DFT results

tetragonal Zr<sub>2</sub>Ta<sub>2</sub>Cu intermetallic in I4/mmm, no. 139
functional: r²SCAN
product of resistivity and electron mean free path along the c direction: 16.44 10⁻¹⁶ Ω m²

tetragonal TiWZn<sub>4</sub> intermetallic in P4/mmm, no. 123
functional: PBEsol
product of resistivity and electron mean free path along the c direction: 25.95 10⁻¹⁶ Ω m²

hexagonal Ti<sub>2</sub>Zn intermetallic in P6<sub>3</sub>/mmc, no. 194
functional: r²SCAN
remark: doubtful: a missing or small moment may come from starting with too little spin, or none
product of resistivity and electron mean free path along the c direction: 6.407 10⁻¹⁶ Ω m²

tetragonal Ti<sub>4</sub>Ag intermetallic in I4/mmm, no. 139
functional: r²SCAN
product of resistivity and electron mean free path along the c direction: 10.40 10⁻¹⁶ Ω m²

4H-Au in P63/mmc, started as P63/mmc
functional: GAM
product of resistivity and electron mean free path along the c direction: 9.401 10⁻¹⁶ Ω m²

tetragonal NbSiSb in P4/nmm, no. 129
functional: r²SCAN
product of resistivity and electron mean free path along the c direction: 53.77 10⁻¹⁶ Ω m²

hexagonal LaPd<sub>2</sub>Al<sub>3</sub> intermetallic in P6/mmm, no. 191
functional: PBEsol
product of resistivity and electron mean free path along the c direction: 14.86 10⁻¹⁶ Ω m²

trigonal NiCo<sub>2</sub>Si<sub>2</sub> (nickel cobalt silicide) in P3m1, no. 156, in the NiCo<sub>2</sub>Ge<sub>2</sub> lattice
functional: r²SCAN
product of resistivity and electron mean free path along the c direction: 18.99 10⁻¹⁶ Ω m²

tetragonal Ta<sub>3</sub>WMo<sub>2</sub> intermetallic in P4/mmm, no. 123
functional: r²SCAN
product of resistivity and electron mean free path along the c direction: 8.076 10⁻¹⁶ Ω m²

hexagonal YAlGa intermetallic in P-6m2, no. 187, in the YAlSi lattice
functional: r²SCAN
remark: doubtful
product of resistivity and electron mean free path along the c direction: 19.11 10⁻¹⁶ Ω m²

tetragonal Pd<sub>3</sub>GeSi<sub>2</sub> in P4/mmm, no. 123
functional: PBEsol
product of resistivity and electron mean free path along the c direction: 12.10 10⁻¹⁶ Ω m²

rhombohedral Sc<sub>2</sub>In<sub>2</sub>N (scandium indium nitride) in R-3m, no. 166
functional: r²SCAN
product of resistivity and electron mean free path along the c direction: 38.35 10⁻¹⁶ Ω m²